{"formula": "tetragonal PtMg2(100)", "sg": "I4/mcm, tetragonal", "case": "Mg-terminated, with Mg beneath and, on the other side, Pt-terminated, with Mg beneath", "xc": "DFT-r2SCAN", "mean surface energy [J/m²]": 1.34, "mean tensile surface stress averaged over directions [N/m]": 0.8}
{"formula": "monoclinic Y5PTe5(20-1)", "sg": "C2/m, monoclinic", "case": "Y3PTe2-terminated, with Y beneath and, on the other side, Y-terminated, with 3 Te beneath", "xc": "r²SCAN+rVV10", "mean surface energy [J/m²]": 0.65, "mean tensile surface stress averaged over directions [N/m]": 1.0}
{"formula": "cubic Ti2C(110)", "case": "terminated by Ti (out of Ti2C), with Ti2C and Ti2C beneath and, on the other side, terminated by TiC (out of Ti2C), with Ti2C and Ti2C beneath", "xc": "DFT-r2SCAN", "mean surface energy [J/m²]": 3.03, "mean tensile surface stress averaged over directions [N/m]": 1.1}
{"formula": "rhombohedral AlGaZn3Se6(11-23)", "sg": "R3, rhombohedral", "case": "terminated by half a layer of Zn, with GaAl beneath and, on the other side, terminated by half a layer of Zn, with 2 Zn beneath", "xc": "DFT-r2SCAN", "mean surface energy [J/m²]": 0.52, "mean tensile surface stress averaged over directions [N/m]": -0.2}
{"formula": "Ti4CN3", "sg": "R-3m", "case": "(01-15) surface, ending in N over Ti, N, Ti and C and, on the other side, ending in Ti over N, Ti and C", "xc": "DFT-r2SCAN", "mean surface energy [J/m²]": 2.11, "mean tensile surface stress averaged over directions [N/m]": 2.0}
{"formula": "Ti15TaO32", "sg": "P-4m2", "case": "(100) surface, ending in Ti4O8 over Ti4O8 and Ti4O8 and, on the other side, ending in Ti3TaO8 over Ti4O8", "xc": "r²SCAN+U", "mean surface energy [J/m²]": 0.95, "mean tensile surface stress averaged over directions [N/m]": 2.3}
{"formula": "tetragonal Au3CuSc2(100)", "sg": "P4mm, tetragonal", "case": "ScCuAu-terminated, with ScAu2 beneath and, on the other side, ScAu2-terminated, with ScCuAu beneath", "xc": "DFT-r2SCAN", "mean surface energy [J/m²]": 1.74, "mean tensile surface stress averaged over directions [N/m]": 0.7}
{"formula": "YbAgSi", "sg": "P-62m", "case": "(0001) surface, ending in Ag3Si2 over Yb3Si and, on the other side, ending in Yb3Si over Ag3Si2", "xc": "DFT-r2SCAN", "mean surface energy [J/m²]": 1.46, "mean tensile surface stress averaged over directions [N/m]": 0.4}
{"formula": "monoclinic Cr4As3(001)", "sg": "Cm, monoclinic", "case": "As-terminated, with Cr beneath and, on the other side, Cr-terminated, with As beneath", "xc": "DFT-r2SCAN", "mean surface energy [J/m²]": 0.99, "mean tensile surface stress averaged over directions [N/m]": 0.6}
{"formula": "tetragonal BeCu2GeTe4(001)", "sg": "I-4, tetragonal", "case": "terminated by half a layer of Te, with CuGe beneath and, on the other side, terminated by half a layer of Te, with CuBe beneath", "xc": "r²SCAN+rVV10", "mean surface energy [J/m²]": 0.85, "mean tensile surface stress averaged over directions [N/m]": 0.4}
{"formula": "orthorhombic NaV3P3O12(110)", "sg": "Ima2, orthorhombic", "case": "Na-terminated, with 2 O, V, O and 2 P beneath and, on the other side, Na-terminated, with 2 O, O and 2 P beneath", "xc": "DFT-r2SCAN", "mean surface energy [J/m²]": 1.01, "mean tensile surface stress averaged over directions [N/m]": 0.1}
{"formula": "monoclinic Zn2CdS3(33-1)", "sg": "Cc, monoclinic", "case": "Zn2CdS3-terminated, with Zn2CdS3 beneath", "xc": "DFT-r2SCAN", "mean surface energy [J/m²]": 0.51, "mean tensile surface stress averaged over directions [N/m]": 0.2}